We ran ωB97M-V//ωB97X-D3(BJ) on gaseous PtCl2(tmeda) (name: dichloro(tetramethylethylenediamine)platinum) and found that its Pt(5d) character of the hole left by vertical ionisation is 56 %, its Cl(3p) character of the hole left by vertical ionisation is 42 % and its RMS radius of the orbital vacated by vertical ionization is 1.8 Å.